Al2TaNbO8 [Cm], neutral Al vacancy (site 1 of 2), 36-atom cell | DD-RSH-CAM | computed gap between the highest occupied and lowest unoccupied levels 4.371 eV | M_tot per cell 3 Bohr magnetons | largest atomic spin magnetic moment 0.819 Bohr magnetons
Nb3Ag2 [Fmmm] | DFT (r2SCAN) | computed band gap 0.00 eV
CoNi (11-20) [P-6m2], 7.3-Å-thick slab | DFT (LDA) | near-Fermi-level density of states (DOS, window half-width ≈ 0.2 eV) 1.467 states/eV per atom | spin polarization near the Fermi level -79.61 % | largest atomic spin magnetic moment 1.889 Bohr magnetons
Y2IrNi (1 1 0) [Fm-3m], 11.9-Å-thick slab | hybrid DFT (HSE06) | near-Fermi-level density of states (DOS, window half-width ≈ 0.2 eV) 0.437 states/eV per atom
La2Cu3Si (10-10) [P63/mmc], 14.3-Å-thick slab | DFT (PBEsol) | near-Fermi-level density of states (DOS, window half-width ≈ 0.2 eV) 0.605 states/eV per atom
HfGe2SiO8 [Pm], neutral Ge vacancy (VGe) (site 1 of 2), 48-atom host supercell | N12 (remark: doubtful: the moment doesn't fit the electron count, so bands are partly filled on this k-mesh) | M_tot per cell 3.889 Bohr magnetons | largest atomic spin magnetic moment 0.619 Bohr magnetons
AcBr2I (1 0 0) [Cmcm], 9.6-Å-thick slab | MACE-MPA-0 (machine-learned potential) | E_surf 0.25 J m-2
V2W5 [C2/m], (001) surface, 13.7 Å film | HISS | near-Fermi-level density of states (DOS, window half-width ≈ 0.2 eV) 0.491 states/eV per atom
Hf2Zr2Ta3NbSn4 [C2] | optPBE-vdW | near-Fermi-level density of states (DOS, window half-width ≈ 0.4 eV) 0.609 states/eV per atom
Sn3Ge2SiN8 [R3m] | hybrid DFT (HSE06) | computed largest gap near EF 1.928 eV | computed gap between the highest occupied and lowest unoccupied levels 1.928 eV
rock salt SrS (1 1 0), 10.6-Å-thick slab | DFT (r2SCAN) | electron affinity 1.78 eV
SrCaNCl (11-20) [R3m], 3.7-Å-thick slab | hybrid DFT (HSE06) | ionization energy 3.06 eV
TbIrSi3 [I4mm], Ga substituting for Si (GaSi) (5-fold site), on 1 of 15 sublattice sites | DFT (PBEsol) | length of lattice vector a 4.152 Å | cell parameter along the c axis 9.793 Å | average distance from the dopant site to its 5 nearest neighbors 2.563 Å | relative variation of the volume per atom 0.645 %
RhPt2Ga2 [P-3m1], (10-10) surface, 10.7 Å film | hybrid DFT (HSE06) | near-Fermi-level density of states (DOS, window half-width ≈ 0.2 eV) 0.199 states/eV per atom
TaNbCo5Ni [P4/mmm], neutral Ni vacancy, 32-atom cell, from the pure elements | DFT (PBEsol) | formation enthalpy 2.34 eV
LuAu4 (1 1 0) [I4/m], 14.1-Å-thick slab | DFT (r2SCAN) | work function Φ 4.81 eV
BiSe2 [P-1] | PET-MAD-S 1.6+D3(BJ) (machine-learned potential) | cell volume per atom 29.3 Å³ per atom
Ti2CrCN2 [I4mm] | PET-OMat-S (machine-learned potential) (remark: not the ground state) | enthalpy of formation -1.06 eV atom⁻¹
NbMoW6 [Pmmm] | DFT (r2SCAN) | near-Fermi-level density of states (DOS, window half-width ≈ 0.4 eV) 0.412 states/eV per atom
La2Ni2GeAs [Amm2] | BEEF-vdW | near-Fermi-level density of states (DOS, window half-width ≈ 0.4 eV) 0.706 states/eV per atom
Ba2P7I [P21/m], neutral P vacancy (VP) (site 5 of 5), vs. pure elements, 40 atoms/cell | r2SCAN+D4 (remark: doubtful: it includes the strain energy of another functional's geometry) | formation enthalpy 2.24 eV
TiSnS3Se, neutral Sn vacancy (VSn) in a sheet, vs. pure elements, 36 atoms/cell | optB88-vdW (remark: doubtful: it includes the strain energy of another functional's geometry) | formation enthalpy 1.84 eV
Mg5PdCu4 [P4/mmm] | PET-OMat-S (machine-learned potential) | lowest Γ-point phonon frequency excluding acoustic modes (imaginary reported as negative) 65.29 cm^-1
NiCu4 (1 1 0) [I4/m], 7.9-Å-thick slab | DFT (LDA) | work function Φ 4.80 eV